DFT results

Task: estimate the r2SCAN ΔSCF on r2SCAN+rVV10 geometries result for a C atom (in C8H10O2Ru; bonded to 2 H, C and Ru; one of 2 alike) of the adsorbed product of the step Ru(dmbd)(CO)3 → Ru(dmbd)(CO)2* + CO* (dmbd = 2,3-dimethylbutadiene) on bare Ru(0001) surface (at a coverage of 0.99/nm²) (remark: not checked against measurements; the product may have lower forms).
Answer: initial-state part of the C 1s shift (relative to C bonded to 2 H, C and Ru in gaseous Ru(dmbd)(CO)3, after adding the adsorbate-free surface's work function) 0.80 eV

Task: estimate the r2SCAN ΔSCF result for C incorporated on the O sublattice in alpha-Al₂O₃ (charge -2, atom: C with 5 Al at 1.88 to 2.00 Å, part of the defect) (remark: such values missed their lab check).
Answer: initial-state part of the C 1s shift (relative to C on Al's site at charge +1) -12.30 eV